Computed values

When Sc3SbTe2 (Immm) is calculated with r2SCAN+rVV10, the hyperbolic bandwidth is 0.00 eV, the CIELAB chroma is 5, the color coordinate L* is 61, the a* (redness/greenness) is 1, the CIE 1976 colour parameter b* is -5 and the smallest eigenvalue of the plasma frequency tensor is 3.78 eV.
We ran r²SCAN on Sc4AsS2 (Cmcm) and found that its hyperbolic bandwidth is 0.00 eV, its CIELAB chroma is 7, its color coordinate L* is 71, its a* (redness/greenness) is 1, its CIE 1976 colour parameter b* is 7 and its smallest eigenvalue of the plasma frequency tensor is 2.19 eV.
When Ni4 Sr3 Zn4 (No. 217) is calculated with r²SCAN, the hyperbolic bandwidth is 0.00 eV, the CIELAB chroma is 7, the color coordinate L* is 78.3, the a* (redness/greenness) is 0.00, the CIE 1976 colour parameter b* is 7 and the smallest eigenvalue of the plasma frequency tensor is 3.20 eV.
When Ho4 Mn3 Ru1 Si4 (No. 115) is calculated with r²SCAN, the hyperbolic bandwidth is 0.00 eV, the CIELAB chroma is 5, the color coordinate L* is 74.5, the a* (redness/greenness) is 3, the CIE 1976 colour parameter b* is 4 and the smallest eigenvalue of the plasma frequency tensor is 1.50 eV.
We ran r²SCAN on Cu1 Nb1 Te2 (No. 11) and found that its hyperbolic bandwidth is 0.00 eV, its CIELAB chroma is 3, its color coordinate L* is 70.2, its a* (redness/greenness) is -3, its CIE 1976 colour parameter b* is -1 and its smallest eigenvalue of the plasma frequency tensor is 1.44 eV.
When Ba6PtCu (Amm2) is calculated with r²SCAN, the hyperbolic bandwidth is 0.00 eV, the CIELAB chroma is 17, the color coordinate L* is 78.3, the a* (redness/greenness) is -2, the CIE 1976 colour parameter b* is 17 and the smallest eigenvalue of the plasma frequency tensor is 1.57 eV.
When Sc2RuAl3 (P63/mmc) is calculated with r2SCAN+rVV10, the hyperbolic bandwidth is 0.00 eV, the CIELAB chroma is 4, the color coordinate L* is 79, the a* (redness/greenness) is 1, the CIE 1976 colour parameter b* is 4 and the smallest eigenvalue of the plasma frequency tensor is 2.29 eV.
We ran r2SCAN+rVV10 on TlNb6Te3S5 (P-6) and found that its hyperbolic bandwidth is 0.28 eV, its CIELAB chroma is 4, its color coordinate L* is 72, its a* (redness/greenness) is 2, its CIE 1976 colour parameter b* is 3.6 and its smallest eigenvalue of the plasma frequency tensor is 0.62 eV.
We ran r²SCAN on TmCoGe2 (Cmcm) and found that its hyperbolic bandwidth is 0.00 eV, its CIELAB chroma is 5, its color coordinate L* is 69, its a* (redness/greenness) is 5, its CIE 1976 colour parameter b* is -3 and its smallest eigenvalue of the plasma frequency tensor is 2.75 eV.
We ran r²SCAN on B4 Ta1 Tm1 (No. 55) and found that its hyperbolic bandwidth is 0.00 eV, its CIELAB chroma is 1, its color coordinate L* is 73, its a* (redness/greenness) is -1, its CIE 1976 colour parameter b* is 1 and its smallest eigenvalue of the plasma frequency tensor is 1.68 eV.
When N1 V1 Zr1 (No. 129) is calculated with r²SCAN, the hyperbolic bandwidth is 0.00 eV, the CIELAB chroma is 1, the color coordinate L* is 71.8, the a* (redness/greenness) is 1, the CIE 1976 colour parameter b* is 0.0 and the smallest eigenvalue of the plasma frequency tensor is 4.80 eV.
We ran r²SCAN on Co1 Sc1 Si2 Zr1 (No. 12) and found that its hyperbolic bandwidth is 0.00 eV, its CIELAB chroma is 5, its color coordinate L* is 75, its a* (redness/greenness) is -1, its CIE 1976 colour parameter b* is 4 and its smallest eigenvalue of the plasma frequency tensor is 1.89 eV.
When As1 Au3 Sr2 (No. 69) is calculated with r2SCAN+rVV10, the hyperbolic bandwidth is 0.11 eV, the CIELAB chroma is 6, the color coordinate L* is 75, the a* (redness/greenness) is 1, the CIE 1976 colour parameter b* is 6 and the smallest eigenvalue of the plasma frequency tensor is 0.99 eV.
When Cu2 Pt5 Sn1 (No. 123) is calculated with r²SCAN, the hyperbolic bandwidth is 0.00 eV, the CIELAB chroma is 3, the color coordinate L* is 81, the a* (redness/greenness) is 3, the CIE 1976 colour parameter b* is 1 and the smallest eigenvalue of the plasma frequency tensor is 4.65 eV.
When Bi2 Ni1 Ti4 (No. 140) is calculated with r2SCAN+rVV10, the hyperbolic bandwidth is 0.00 eV, the CIELAB chroma is 3, the color coordinate L* is 77, the a* (redness/greenness) is 1, the CIE 1976 colour parameter b* is 3 and the smallest eigenvalue of the plasma frequency tensor is 0.95 eV.
When Cu1 Ni7 (No. 225) is calculated with r²SCAN, the hyperbolic bandwidth is 0.00 eV, the CIELAB chroma is 1, the color coordinate L* is 85, the a* (redness/greenness) is 1, the CIE 1976 colour parameter b* is -1 and the smallest eigenvalue of the plasma frequency tensor is 6.71 eV.
When Mg1 N3 Ti2 (No. 71) is calculated with r²SCAN, the hyperbolic bandwidth is 0.01 eV, the CIELAB chroma is 7, the color coordinate L* is 53, the a* (redness/greenness) is 0.00, the CIE 1976 colour parameter b* is -7 and the smallest eigenvalue of the plasma frequency tensor is 3.64 eV.
When Pd2 Se3 Sn1 (No. 164) is calculated with r2SCAN+rVV10, the hyperbolic bandwidth is 0.00 eV, the CIELAB chroma is 6, the color coordinate L* is 82, the a* (redness/greenness) is -3, the CIE 1976 colour parameter b* is 5 and the smallest eigenvalue of the plasma frequency tensor is 3.23 eV.
We ran r²SCAN on Y2SbSe (R-3m) and found that its hyperbolic bandwidth is 0.00 eV, its CIELAB chroma is 6, its color coordinate L* is 60, its a* (redness/greenness) is -1, its CIE 1976 colour parameter b* is -6 and its smallest eigenvalue of the plasma frequency tensor is 4.32 eV.
We ran r²SCAN on TaV2W2Si10 (I4/mmm) and found that its hyperbolic bandwidth is 0.00 eV, its CIELAB chroma is 0.0, its color coordinate L* is 73.4, its a* (redness/greenness) is 0.00, its CIE 1976 colour parameter b* is 0.0 and its smallest eigenvalue of the plasma frequency tensor is 2.01 eV.
When Ni1 Sc2 Si1 (No. 11) is calculated with r2SCAN+rVV10, the hyperbolic bandwidth is 0.00 eV, the CIELAB chroma is 3, the color coordinate L* is 77, the a* (redness/greenness) is 0.00, the CIE 1976 colour parameter b* is 3 and the smallest eigenvalue of the plasma frequency tensor is 0.85 eV.
We ran r²SCAN on C2 Ta1 Zr1 (No. 166) and found that its hyperbolic bandwidth is 0.00 eV, its CIELAB chroma is 11, its color coordinate L* is 58, its a* (redness/greenness) is 5, its CIE 1976 colour parameter b* is -10 and its smallest eigenvalue of the plasma frequency tensor is 6.08 eV.
When CuNi3O6 (R3) is calculated with r²SCAN, the hyperbolic bandwidth is 0.00 eV, the CIELAB chroma is 5, the color coordinate L* is 75, the a* (redness/greenness) is -4, the CIE 1976 colour parameter b* is 2 and the total solar absorptance of a smooth, flat surface is 53 %.
When Hf3 O4 Zr9 (No. 155) is calculated with r²SCAN, the hyperbolic bandwidth is 0.00 eV, the CIELAB chroma is 1, the color coordinate L* is 77, the a* (redness/greenness) is 1, the CIE 1976 colour parameter b* is -1 and the smallest eigenvalue of the plasma frequency tensor is 1.35 eV.
We ran r²SCAN on Pt2InGa (P21/m) and found that its hyperbolic bandwidth is 0.00 eV, its CIELAB chroma is 2, its color coordinate L* is 77, its a* (redness/greenness) is 2, its CIE 1976 colour parameter b* is 2 and its smallest eigenvalue of the plasma frequency tensor is 4.94 eV.
When Bi3 Pt2 Sb1 (No. 4) is calculated with r²SCAN, the hyperbolic bandwidth is 0.00 eV, the CIELAB chroma is 1, the color coordinate L* is 83, the a* (redness/greenness) is 0.00, the CIE 1976 colour parameter b* is -1 and the smallest eigenvalue of the plasma frequency tensor is 2.78 eV.
When 312 MAX phase Ti₃SnC₂ is calculated with r²SCAN, the hyperbolic bandwidth is 0.00 eV, the CIELAB chroma is 2, the color coordinate L* is 75, the a* (redness/greenness) is -1, the CIE 1976 colour parameter b* is 1 and the smallest eigenvalue of the plasma frequency tensor is 3.46 eV.
When TiTa2Nb2 (C2/m) is calculated with r²SCAN, the hyperbolic bandwidth is 0.00 eV, the CIELAB chroma is 6, the color coordinate L* is 75, the a* (redness/greenness) is 6, the CIE 1976 colour parameter b* is -1 and the smallest eigenvalue of the plasma frequency tensor is 5.66 eV.
When Ge1 N1 Pr3 (No. 221) is calculated with r²SCAN, the hyperbolic bandwidth is 0.00 eV, the CIELAB chroma is 5, the color coordinate L* is 74, the a* (redness/greenness) is 4, the CIE 1976 colour parameter b* is 3 and the smallest eigenvalue of the plasma frequency tensor is 4.46 eV.
We ran r²SCAN on Al1 Mn6 Si1 (No. 123) and found that its hyperbolic bandwidth is 0.00 eV, its CIELAB chroma is 2, its color coordinate L* is 77, its a* (redness/greenness) is 0.00, its CIE 1976 colour parameter b* is 2 and its smallest eigenvalue of the plasma frequency tensor is 3.19 eV.
When Sc6GeSe5 (C2/m) is calculated with r²SCAN, the hyperbolic bandwidth is 0.00 eV, the CIELAB chroma is 9, the color coordinate L* is 58, the a* (redness/greenness) is -8, the CIE 1976 colour parameter b* is -5 and the smallest eigenvalue of the plasma frequency tensor is 3.83 eV.
When Ba4 C5 Rh3 (No. 12) is calculated with r²SCAN, the hyperbolic bandwidth is 0.37 eV, the CIELAB chroma is 5, the color coordinate L* is 67.6, the a* (redness/greenness) is -5, the CIE 1976 colour parameter b* is 1 and the smallest eigenvalue of the plasma frequency tensor is 0.59 eV.